Calculated properties

Cs<sub>3</sub>H<sub>2</sub>F [P-3m1, #164]; HSE06; formation energy: -1.0 eV per atom